DFT-r2SCAN gives monoclinic Ta6FeRu [C2/m] (superlattice, 2/2 stacking) a mean Ru–neighbor distance (8 nearest neighbors) of 2.768 Å and a mean Fe–neighbor distance (8 nearest neighbors) of 2.748 Å.